Calculated properties

formula  system  method  remark  interband reflection probability of electrons
atomically smooth, adsorbate-free Si-terminated MoSi<sub>2</sub>(101) in the C11b structure  cut with its top layer 0.98 Å above the next (Si) layer, primitive surface cell  r2SCAN  not checked against measurements  0.01
Al-terminated A15 Mo3Al(111) with a flat, clean surface  primitive surface cell  r2SCAN  not checked against measurements  0.53
atomically smooth, adsorbate-free Ni-terminated NiAl(111) with the CsCl structure  primitive surface cell  r2SCAN  not checked against measurements  0.09
V-terminated C40 VSi<sub>2</sub>(10-10) with a flat, clean surface  cut with its top layer 0.64 Å above the next (Si) layer, primitive surface cell  r2SCAN  not checked against measurements  0.15
Si-terminated B20 CoSi(110) with a flat, clean surface  cut with its top layer 0.58 Å above the next (Co/Si) layer, primitive surface cell  r2SCAN  not checked against measurements; leaves out conduction by topological surface states  0.44
H/fcc Al(111) (ordered, one H atom per 1×1 cell)  primitive surface cell  r2SCAN  not checked against measurements; the layer's order was imposed; the layer has no moiré or disorder to scatter from  0.11
L10 TiAl(111) with a flat, clean surface  primitive surface cell  r2SCAN  not checked against measurements  0.03
Mo-terminated A15 Mo3Si(110) with a flat, clean surface  cut with its top layer 0.86 Å above the next (Mo) layer, termination variant 1, primitive surface cell  r2SCAN  not checked against measurements  0.37
atomically smooth, adsorbate-free Si-terminated PtSi(100) with the MnP structure  cut with its top layer 0.81 Å above the next (Si) layer, primitive surface cell  r2SCAN  not checked against measurements  0.16
atomically smooth, adsorbate-free Si-terminated RuSi(100) with the CsCl structure  primitive surface cell  r2SCAN  not checked against measurements  0.06
fcc Rh(100) with a flat, clean surface  primitive surface cell  r2SCAN  not checked against measurements  0.21
Ir-terminated MnP-type IrSi(101) with a flat, clean surface  cut with its top layer 0.21 Å above the next (Si) layer, primitive surface cell  r2SCAN  not checked against measurements  0.20
Si-terminated CrB-type YSi(110) with a flat, clean surface  cut with its top layer 0.60 Å above the next (Si) layer, primitive surface cell  r2SCAN  not checked against measurements  0.04
Al-terminated Os2Al3-type Ru2Al3(001) with a flat, clean surface  cut with its top layer 1.51 Å above the next (Ru) layer, primitive surface cell  r2SCAN  not checked against measurements  0.00
Al-terminated B20 PtAl(110) with a flat, clean surface  cut with its top layer 0.65 Å above the next (Al/Pt) layer, primitive surface cell  r2SCAN  not checked against measurements; leaves out conduction by topological surface states  0.37
bcc W(100) with an ordered adlayer of one O atom per primitive surface cell  primitive surface cell  r2SCAN  not checked against measurements; the bare face reconstructs in a wider cell; the layer's order was imposed; the layer has no moiré or disorder to scatter from  0.20